crystal  symmetry  functional  E_f [eV atom⁻¹]
Na₄NpO₄(OH)₃·2H₂O  #2  DFT (r2SCAN)  -1.69
ordered Ge₀.₁₂₅Si₀.₈₇₅  #215  DFT (r2SCAN)  0.00
RbNaNbCl₆  #163  r2SCAN+rVV10  -1.87
Na₃PdCr₂S₆  #12  DFT (r2SCAN)  -1.05